Calculated properties

GGA-PBEsol gives AgCuCdPbSe4 (I-4, no. 82) (remark: metallic, and in good metals electrons carry most of the heat; the lattice part leaves out scattering by electrons, so may be too high) a lowest optical phonon at the zone centre (negative if imaginary) of 36.40 cm⁻¹, a mean lattice thermal conductivity at 300 K of 2.323 W/(m K), a lattice thermal conductivity across the c axis at 300 K of 2.415 W/(m K), a lattice thermal conductivity along the c axis at 300 K of 2.140 W/(m K) and a mean lattice thermal conductivity at 300 K with a single isotope of each element of 2.334 W/(m K).

GGA-PBEsol predicts that InVO4 (I41/a) has an energy of formation of -2.05 eV/atom.

PET-OMat-S (machine-learned potential) gives Ti2Pt2SnSi (R3m) a bulk modulus of 147 GPa.

r2SCAN-L gives HfAgIn (P63/mmc, no. 194) (at the lattice parameters of HfPdIn) a density of states within about 0.2 eV of the Fermi level of 0.640 states/eV per atom.

HSE predicts that FrAg4Br5 (Immm, no. 71) has a volume of 31.0 Å³/atom.

r²SCAN gives InBiTe2 (R3m) a mean electron mass of 0.23 m_e.

r²SCAN gives SrMgC4 (Cmmm, no. 65) a density of 2.597 g/cm³, a mean distance to the nearest neighbour of 1.649 Å, a lattice constant a of 5.587 Å, a lattice constant b of 6.705 Å, a lattice constant c of 5.460 Å and a mean distance from the Sr site to its 10 nearest neighbours of 2.811 Å.

SCAN gives PbRu2O6 (P-31m, no. 162) (remark: doubtful: it includes the strain energy of another functional's geometry) an energy of formation of -1.14 eV/atom.

LC-ωPBE gives 1T-zirconium(IV) sulfide (P-3m1, no. 164) a theoretical band gap of 6.30 eV. In the lab, it shows a band gap of 1.7 eV.

r²SCAN predicts that ZnGePAs (R3m, no. 160) (remark: metallic, and in good metals electrons carry most of the heat; the lattice part leaves out scattering by electrons, so may be too high) has a lowest optical phonon at the zone centre (negative if imaginary) of 70.12 cm⁻¹, a mean lattice thermal conductivity at 300 K of 21.66 W/(m K), a lattice thermal conductivity across the c axis at 300 K of 26.18 W/(m K), a lattice thermal conductivity along the c axis at 300 K of 12.62 W/(m K) and a mean lattice thermal conductivity at 300 K with a single isotope of each element of 23.09 W/(m K).

r2SCAN+rVV10 predicts that GeSb4Se7 (P-3m1, no. 164) ([1-100]–[0001] shear strain: +4.5%) has an energy relative to the unstrained cell of 4.231 meV/atom and a shear stress of 1.189 GPa.

WC gives MgLa2HfO6 (R-3, no. 148) (remark: doubtful: it includes the strain energy of another functional's geometry) an energy of formation of -3.48 eV/atom.

HSE predicts that indium(III) phosphide (P42/mnm, no. 136) has a theoretical band gap of 1.51 eV. In experiments on InP (phase not stated), the band gap is 1.34 eV (ion-implanted).

M06-SX gives BaCF (C2/m, no. 12) a theoretical band gap of 4.74 eV.

HSE predicts that Rb2VF4 (I4/mmm, no. 139) (biaxially strained by -0.5% in the (001) plane) has a net moment of 0.00 μB/atom.

AM05 gives MoAlB4 (P6/mmm, no. 191) a density of states within about 0.2 eV of the Fermi level of 0.377 states/eV per atom.

WC gives MgHg3Se4 (Pm-3m, no. 221) a density of states within about 0.4 eV of the Fermi level of 0.367 states/eV per atom.

r²SCAN gives CsHF (C2/m, no. 12) (3 GPa) a theoretical smallest direct gap of 6.135 eV.

LDA gives caesium iodide (P63/mmc, no. 194) an energy relative to the CsCl type structure of 115.8 meV/atom.

HSE gives alpha-quartz germanium oxide (under uniaxial strain of +1.6% in the [1-100] direction, other dimensions fixed) a theoretical smallest direct gap of 5.506 eV. When unstrained GeO2 (hexagonal, quartz type, P3121) is measured, the band gap is 6.6 eV.

r2SCANh gives CaHfN2 (R-3m, no. 166) a volume of 12.9 Å³/atom.

r2SCAN+SOC gives Zr4TiNb3Ge4 (I-42m, no. 121) an energy of formation of -0.78 eV/atom.

GGA-PBEsol gives cadmium carbodiimide (R-3m, no. 166) ([0001]–[11-20] shear strain: +3%) an energy relative to the unstrained cell of 0.435 meV/atom and a shear stress of 0.360 GPa.

M05-2X gives Al3PAs2 (I-4m2, no. 119) (ε_biax = +2% in the (001) plane, all other strains zero) a theoretical smallest direct gap of 4.480 eV.